Simulation summary

Calculations on a freestanding sheet of BiSbSe2Te (R3m) (3 layers) with PBE+D3(BJ) yield an electron affinity χ of 4.76 eV.
With PBEsol+D3, we obtain for a neutral missing P atom (site 3 of 6) in InGa3Al2P6 (indium gallium aluminum phosphide) (P3m1) (36-atom cell) (remark: doubtful) a net μ_spin per cell of 0.245 μ_B and a largest atomic spin magnetic moment of 0.047 μ_B.
Calculations on the (110) face of RuCoAl2 intermetallic (P4/mmm) (4.1 Å film) with DFT-PBEsol yield a magnetization M of 0.30 Bohr magnetons per atom.
Calculations on In2ClBr (Amm2) with rev-vdW-DF2 yield a directionally averaged hole effective mass (harmonic mean) of 0.330 mₑ, a G_VRH of 7.95 GPa, a polycrystalline Young's modulus (Hill) of 20.73 GPa and a Voigt-Reuss-Hill Poisson ratio ν_VRH of 0.304.
Calculations on a Nb-on-Sn substitution (site 1 of 2) in a sheet of TaSn3Se8 (tantalum tin selenide) (1 in 6) with DFT-PBEsol yield a density of states within about 0.4 eV of the Fermi energy of 0.302 states/eV per atom.
Calculations on Co2CuAl intermetallic (C2/c) with optB86b-vdW yield a magnetization M of 0.48 Bohr magnetons per atom.
With HSE06@PBE, we obtain for K8SeS3 (Pm-3m) a calculated E_gap of 3.11 eV.
With DFT-PBE, we obtain for Se substituting for As (site 1 of 2) in In4SbAs3 (P-42m) (under +3% of biaxial strain in the (001) plane, 16.7% Se) a calculated energy gap between occupied and unoccupied states of 0.000 eV.